First-principles data

| compound | space group | system | method | formation energy [eV per atom] |
|---|---|---|---|---|
| Ba₅Cu₄₀P₂₀Cl | #87 | spin polarization neglected | DFT (r2SCAN) | -0.32 |
| Zr₄CdC₃ | #194 | - | DFT (r2SCAN) | -0.84 |